Computed values

Formula  System  Functional  Remark  Electronic energy of reaction [eV]  Gibbs reaction energy at 200 °C, all gases at 1 bar each [eV]  Gibbs reaction energy at 300 °C, all gases at 1 bar each [eV]  Gibbs reaction energy at 400 °C, all gases at 1 bar each [eV]
the reaction MoI4(g) + 4 SiH(CH3)3(g) → Mo(s) + 4 SiI(CH3)3(g) + 2 H2(g)  -  optB88-vdW//rev-vdW-DF2  this method missed its lab check, putting depositions too far uphill  -2.37  -2.71  -2.77  -2.84
overall reaction RhF6(g) + 3 HCOOH(g) → Rh(s) + 3 CO2(g) + 6 HF(g)  -  rev-vdW-DF2  this method missed its lab check, putting depositions too far uphill  -7.25  -10.59  -11.24  -11.90
the reaction Ru(dmpd)2(g) + 9 H2(g) → Ru(s) + 4 C2H4(g) + 6 CH4(g)  dmpd: 2,4-dimethylpentadienyl  optB88-vdW//rev-vdW-DF2  this method missed its lab check, putting depositions too far uphill  -4.69  -4.76  -5.01  -5.21